formula & symmetry & system & theory & remark & result & experiment \\
\hline
cubic Na4Si23(210) & Pm-3n, cubic & - & r2SCAN & - & surface energy 0.9 J/m^2 & - \\
Zr6MnZn5 & Immm & - & r2SCAN & - & formation energy per atom -0.2 eV atom⁻¹ & - \\
lead-tin yellow type I (Pb2SnO4) & P42/mbc, tetragonal & - & strained cells' stresses (r²SCAN) & - & longitudinal elastic modulus (AMSET input) 78 GPa & - \\
monoclinic ordered Ga0.25Al0.75N & Pm, monoclinic & - & HSE06 with spin-orbit coupling where it matters, averaged at 300 K, over all directions & - & direction-averaged hole mass from HSE06 1.76 m_e & - \\
orthorhombic CaIrSn2 & Cmcm, orthorhombic & - & r2SCAN & - & formation energy per atom -0.6 eV atom⁻¹ & - \\
monoclinic Fe(SeO3)F & P21/c, monoclinic & temperature: 300, mass of: F, mass: 300.0 & Boltzmann equation in r²SCAN+U, with F's mass set to 300 & without scattering by spins & b-axis lattice thermal conductivity κl at room temperature from Boltzmann transport theory in r2SCAN+U, with one element assigned a different mass 3.34 W/(m·K); κL along c at room temperature (r2SCAN+U BTE, modified mass for one element) 3.29 W/(m·K) & - \\
Ca(SH)I & P63mc & - & r²SCAN+rVV10 & - & K0 19 GPa & - \\
trigonal RbHfSe2(10-11) & P-3m1, trigonal & - & r²SCAN+rVV10 & - & surface energy 0.5 J/m^2 & - \\
monoclinic Sr2SiO4 & - & temperature: 300, mass of: Sr, mass: 18.4 & Boltzmann equation in r²SCAN, with Sr's mass set to 18.4 & - & directionally averaged κL at room temperature from the r2SCAN phonon BTE with one element's mass altered 2.86 W/(m·K); phonon thermal conductivity κph in the highest-κ direction at room temperature, from the Boltzmann equation with r2SCAN and a modified mass for one element 3.66 W/(m·K); lattice thermal conductivity along the least conductive direction at room temperature (BTE, r2SCAN, one element's atomic mass modified) 2.41 W/(m·K); κL,max/κL,min at room temperature (r²SCAN, BTE, mass of one element modified) 1.52; isotopically pure average lattice thermal conductivity at room temperature (r2SCAN, BTE, one element's mass changed) 2.86 W/(m·K); mean fractional linewidth ⟨Γ/ω⟩ at room temperature from the phonon BTE (r2SCAN, one element assigned a different mass) 3.54 % & - \\
CaSi2O5 & Pbam & - & HSE06 & - & calculated direct band gap 7.29 eV & - \\
Cu3Si2 & R-3m & - & phonons alone in r²SCAN, at 300 K & - & electron MFP at room temperature (r²SCAN, incl. SOC correction if any) 10.6 nm; phonon contribution to the electrical resistivity at room temperature 10.26 μΩ cm & - \\
Mg2CdTe3 & Cc & - & Boltzmann equation in r²SCAN & - & ratio of the largest to the smallest principal lattice thermal conductivity at room temperature calculated with r2SCAN 1.17; minimum over directions of the r2SCAN lattice thermal conductivity (LTC) at room temperature 4.75 W/(m·K); average frequency-normalised phonon broadening at room temperature at the r2SCAN level 1.1 %; directionally averaged lattice thermal conductivity κL at room temperature from the r2SCAN phonon BTE 5.03 W/(m·K) & - \\
orthorhombic BaCu2Te2 & Pnma, orthorhombic & - & r²SCAN's bands fitted to HSE06's (with spin-orbit coupling) & - & HSE06 band gap of the underlying bands, including spin–orbit coupling 1.11 eV & - \\
rock-salt LaP & Fm-3m, cubic & - & r²SCAN with spin-orbit coupling & - & E_inv (r2SCAN, negative for inverted bands) 0.23 eV & - \\
Zn2GeSiAs4 & I-4 & - & HSE06 & - & phonon thermal conductivity along a at room temperature from the BTE with HSE06 force constants 19.16 W/(m·K); HSE06-BTE κl ∥ b at room temperature 19.16 W/(m·K); HSE06 lattice thermal conductivity κ_lat in the c direction at room temperature from the phonon Boltzmann equation 19.33 W/(m·K); MFP below which phonons contribute 50% of κ_lat at room temperature (HSE06, BTE) 253.8 nm; direction-averaged LTC in the isotopically pure limit at room temperature (phonon BTE at the HSE06 level) 19.86 W/(m·K); relative weight of the four-phonon channel in the scattering of phonons that carry heat, from HSE06-based Boltzmann transport at room temperature 8.6 % & - \\
rhombohedral GaGeS & R-3m, rhombohedral & - & vdW-DF3-opt2 & - & density ρ 4.28 g/cm^3; signed distance to the hull of all other phases (positive above) 50 meV/atom; total density of states (TDOS) at EF 0.01 per eV per atom & - \\
Sr2GdCu2TaO8 & I4/mcm & - & r²SCAN+U & without LO-TO splitting & top zone-centre optical mode 892 cm⁻¹ & - \\
triclinic NiGeO2 & P1, triclinic & - & r²SCAN+U & - & density ρ 5.40 g/cm^3 & - \\
tetragonal Ca3Al2O6 & I4/mmm, tetragonal & - & r2SCAN & - & κL along a at 600 K (BTE, r2SCAN) 4.84 W/(m·K); lattice thermal conductivity along the b axis at 600 K (BTE, r2SCAN) 4.84 W/(m·K); lattice thermal conductivity κL in the c direction at 600 K from the phonon BTE with the r2SCAN functional 2.67 W/(m·K); phonon mean free path at 50% cumulative lattice thermal conductivity at 600 K (BTE, r2SCAN) 1.9 nm; isotopically pure average lattice thermal conductivity at 600 K (r2SCAN, BTE) 4.12 W/(m·K); fractional four-phonon contribution to the inverse lifetime of heat-carrying phonons at 600 K from Boltzmann transport theory at the r2SCAN level 19.0 % & - \\
BiScTeO6 & P-31c & - & r²SCAN+rVV10 & - & density ρ 6.58 g/cm^3; signed distance to the hull of all other phases (positive above) 35 meV/atom; cohesive energy Ec 4.95 eV atom⁻¹ & - \\
monoclinic MnIrS4 & P21/c, monoclinic & - & r2SCAN & - & formation energy per atom -0.5 eV atom⁻¹ & - \\
rhombohedral RbBiS2 & R-3m, rhombohedral & - & r²SCAN+rVV10 & - & phonon thermal conductivity κph in the direction where it is highest, from the Boltzmann equation with r2SCAN at room temperature 1.81 W/(m·K) & - \\
tetragonal ordered Sr0.2Ca0.8O & I4/m, tetragonal & carriers: electrons & PBEsol, with HSE06's band energies & - & acoustic-mode share of the resistance to electron transport, to the nearest 5 percent 5 %; conduction-band density-of-states mass from the HSE06 band structure 1.16 m_e & - \\
orthorhombic HfCrSi & Pnma, orthorhombic & wavelength: 555, thickness: 200 & PBEsol & - & CIELAB b* 7; chroma √(a*² + b*²) 8; solar absorptance of a flat surface 43 %; light transmittance τv of a layer of thickness 200 nm under daylight illumination 0.00 %; spectral bandwidth of optical hyperbolicity 0.00 eV; 555 nm reflectivity contrast between light polarizations 4 points & - \\
monoclinic NaV2O4 & C2/c, monoclinic & - & HSE06, on the structure from r²SCAN+U, of the electrons alone, at long wavelengths & - & birefringence 2.299; index of refraction 3.168 & - \\
orthorhombic ordered Mg0.75Cd0.25S & Pmn21, orthorhombic & temperature: 300, grain: 20 & Boltzmann equation in r²SCAN & - & directionally averaged lattice thermal conductivity κL at room temperature from the r2SCAN phonon BTE 8.78 W/(m·K); smallest principal value of the lattice thermal conductivity tensor at room temperature from the Boltzmann transport equation with r²SCAN 7.76 W/(m·K); ratio of largest to smallest principal lattice thermal conductivity at room temperature from the phonon Boltzmann equation at the r²SCAN level 1.22; mean ratio of phonon line width to phonon frequency at room temperature (DFT-BTE, r2SCAN) 1.03 %; r2SCAN BTE coherent share of κ_lat at room temperature 2.20 %; mean phonon thermal conductivity κph at room temperature and 20 nm grain size calculated with the r2SCAN functional 2.53 W/(m·K) & - \\
monoclinic K3TbCl6 & P21/c, monoclinic & - & r2SCAN & - & formation energy per atom -2.4 eV atom⁻¹ & - \\
triclinic La3InTe6 & P-1, triclinic & - & r²SCAN+rVV10 & - & net spin moment 0.0 μB/atom & - \\
MgCd2ZnSe4 & I-42m & - & r²SCAN+rVV10 & - & modulus of rigidity (G) 18 GPa; Young's modulus E 48 GPa & - \\
orthorhombic CeNi & Cmcm, orthorhombic & - & r2SCAN & - & formation energy per atom -0.3 eV atom⁻¹ & formation enthalpy -60.6 kJ/mol (CrB type) \\
monoclinic MgCd2Te3 & Cc, monoclinic & bands: r2scan, direction: fastest, kelvin: 300, field: 100, length: 50 & Monte Carlo on r²SCAN's valleys & - & average electron transit velocity for the first 50 nm traveled in a 100 kV/cm field 3.14 10⁷ cm/s; electron drift mobility in the field direction from Monte Carlo simulation 700 cm²/(V s) & - \\
trigonal Ca2Al2S5 & P-3m1, trigonal & - & r²SCAN+rVV10 & - & density ρ 2.43 g/cm^3; signed distance to the hull of all other phases (positive above) 105 meV/atom; cohesive energy Ec 4.76 eV atom⁻¹ & - \\